First-principles data

formula & system & functional & remark & net s spin on the atom (in its PAW sphere) [electrons] & net p spin on the atom (in its PAW sphere) [electrons] \\
\hline
amorphous InGaZnO4 (cooled at 270 K/ps) & O atom (neighbours Ga at 1.94 Å (which has 4 O), Zn at 2.03 Å (5 O), Ga at 2.04 Å (5 O), Zn at 2.07 Å (4 O); 2.33 Å from the defect) at interstitial H (charge 0; as H on metal; nearest metals Zn at 1.7 Å, In at 2.1 Å, Ga at 2.7 Å, Zn at 2.8 Å and Ga at 3.0 Å) & r2SCAN meta-GGA & a learned potential made the glass; the structure isn't a minimum in HSE06; this form is never the stable one in HSE06 & 0.004 & 0.113 \\